First-principles data

We ran HSE06-D3(BJ)//r²SCAN+rVV10 with a CCSD(T) cluster correction on the etch step (*O)3SiF + HF(g) + NH3(g) → (*O)2SiF2 + *OH + NH3(g) (HF breaking the Si-O back bond, with NH3 as the proton's relay) on a-SiO₂ with a surface fluorine concentration of 4.1 at./nm² (at the Si that starts bonded to F at 1.56, O at 1.61, O at 1.62 and O at 1.64 Å, whose 1.64 Å bond breaks, 1.45 nm² cell) (remark: not checked against measurements; one patch of a glass that a learned potential made; one site of one small amorphous model; the surface is metastable, as it has a lower form) and found that its coadsorption energy E_coads of both reactant molecules (negative = bound) is -1.08 eV, its net energy change from isolated reactants to isolated products is -1.17 eV, its E(adsorbed products) − E(separated reactants) is -1.92 eV and its desorption energy of the gas-phase product is 0.75 eV. We ran HSE06-D3(BJ)//r²SCAN+rVV10 on the etch step (*N)2(*NH)Si(NH2) + HF(g) + H2O(g) → (*N)2SiF(NH2)···*NH2 + H2O(g) (HF adding across the Si-N back bond (to *NH), with H2O as the proton's relay) on NH₂/NH-terminated a-Si₃N₄ (4.3 NH₂ nm⁻², 4.3 NH nm⁻²) (at the Si that starts bonded to N at 1.71, N at 1.71, N at 1.81 and N at 1.85 Å, 1.16 nm² cell) (remark: not checked against measurements; one patch of a glass that a learned potential made; one site of one small amorphous model; the surface is metastable, as it has a lower form) and found that its coadsorption energy E_coads of both reactant molecules (negative = bound) is -1.69 eV. When the etch step (*Ge)2(*GeBr)GeBr + H2O(g) + H2O(g) → (*Ge)2(*GeBr)Ge(OH) + HBr(g) + H2O(g) (H2O replacing Br, with a second H2O as the proton's relay) on Ge(100)-(2×1):Br with one Br per dimer atom (1.28 nm² cell) is calculated with rev-vdW-DF2//r²SCAN+rVV10 (remark: not checked against measurements), the coadsorption energy E_coads of both reactant molecules (negative = bound) is -0.89 eV, the net energy change from isolated reactants to isolated products is 0.74 eV, the E(adsorbed products) − E(separated reactants) is 0.01 eV and the total desorption energy of the two gaseous products is 0.74 eV. When the etch step (*Ge)2(*GeH)Si(OH) + HF(g) + H2O(g) → (*Ge)(*GeH)SiF(OH) + *GeH + H2O(g) (HF breaking the Si-Ge back bond, with H2O as the proton's relay) on Si0.5Ge0.5(100), with OH on each dimer's Si and H on its Ge, on alternate sides of the row (at the Si that starts bonded to O at 1.66, Ge at 2.39, Ge at 2.39 and Ge at 2.46 Å, whose 2.39 Å bond breaks, 1.22 nm² cell) is calculated with rev-vdW-DF2//r²SCAN+rVV10 (remark: not checked against measurements; one random arrangement of the alloy), the coadsorption energy E_coads of both reactant molecules (negative = bound) is -1.21 eV, the net energy change from isolated reactants to isolated products is -0.56 eV, the reaction energy from separated reactants to separated products at the most favorable site found is -0.76 eV and the E(adsorbed products) − E(separated reactants) is -1.11 eV.